{"compound": "a-InGaZnO₄", "system": "In atom (neighbours O at 2.15, 2.18, 2.19, 2.28, 2.29 and 2.34 Å; nearest metal Ga at 3.28 Å; 4.48 Å from the defect) at an O vacancy holding two H (charge +1; as one H on metal and a hydroxyl; the missing O was bonded to 1 In and 2 Ga; nearest metals Ga at 2.0 Å, Ga at 2.2 Å, In at 2.3 Å, Zn at 2.9 Å and Zn at 3.0 Å)", "method": "LAK on r²SCAN geometries", "remark": "a learned potential made the glass; it may ionize in a larger cell; this form is never the stable one in HSE06", "s contribution to the local spin moment in the PAW sphere [electrons]": 0.005, "p component of the local spin magnetization in the PAW sphere [electrons]": 0.000, "on-site d spin population (PAW sphere) [electrons]": 0.000}